First-principles data

ordered PbZr$_{0.5}$Ti$_{0.5}$O$_{3}$ (space group P4mm)
functional: DFT-r2SCAN
maximum Pockels coefficient r$_{max}$: 28.9 pm/V
maximum n³r: 396 pm/V
maximum electro-optic figure of merit n³r/ε (ε along the field): 6.07 pm/V